{"compound": "CuPSe", "space_group": "Pbcn", "method": "HSE06", "computed band gap Eg [eV]": 1.48}
{"compound": "Li₄CuGa₂AsS₈", "space_group": "#111", "method": "r2SCAN+rVV10", "heat of formation [eV/atom]": -0.93}
{"compound": "LuScTi4Ni8Pd10", "space_group": "P4mm", "method": "r2SCAN", "rigidity modulus [GPa]": 85, "Young's modulus E [GPa]": 221}
{"compound": "Sc2Th2O7", "space_group": "Fd-3m", "method": "r2SCAN", "rigidity modulus [GPa]": 94, "Young's modulus E [GPa]": 242}
{"compound": "CsRbCd2Cl6", "space_group": "Pmn21", "system": "(010) surface", "method": "r2SCAN+rVV10", "surface energy γ [J/m2]": 0.35}
{"compound": "Y₃Ir₂Ge₆", "space_group": "#71", "method": "r2SCAN", "cell volume per atom [Å³/atom]": 20.0}
{"compound": "Li₈Ga₃C₁₈", "space_group": "#156", "method": "r2SCAN+rVV10", "cell volume per atom [Å³/atom]": 10.3}
{"compound": "LiMgCdGaO4", "space_group": "Pc", "method": "G0W0@r2SCAN, before the exciton", "computed G₀W₀ quasiparticle gap (excitonic effects neglected) [eV]": 4.58}
{"compound": "Rb2Ti2O5", "space_group": "P-43m", "method": "r2SCAN", "stabilization energy due to electron self-trapping [eV]": 0.48, "electron polaron level below the CBM [eV]": 1.09, "E_CBM − E_level for an electron self-trapped on titanium [eV]": 1.09}
{"compound": "ScInTe₂ (101̄7)", "space_group": "#166", "method": "r2SCAN+rVV10", "surface energy γ [J/m2]": 0.40}
{"compound": "Mg2(O2)Cl2", "space_group": "P-3m1", "method": "r2SCAN+rVV10", "ρ [g/cm³]": 2.72, "ΔE vs. competing phases [meV/atom]": 172, "cohesive energy Ec [eV/atom]": 3.94}
{"compound": "Cs₃Ti₁₂N₁₆", "space_group": "#166", "method": "r2SCAN", "heat of formation [eV/atom]": -1.53}
{"compound": "LiSrScN2", "space_group": "P21/c", "method": "r2SCAN", "heat of formation [eV/atom]": -1.20}
{"compound": "LaPaNi2Si2", "space_group": "P-3m1", "system": "(10-12) surface, no spin", "method": "r2SCAN", "surface energy γ [J/m2]": 1.40}
{"compound": "CsZr₃ON₃", "space_group": "#31", "method": "r2SCAN", "total magnetic moment per atom [Bohr magnetons per atom]": 0.00}
{"compound": "CdFe16Ge7O32", "space_group": "Cm", "method": "r2SCAN+U", "total magnetic moment per atom [Bohr magnetons per atom]": 0.00}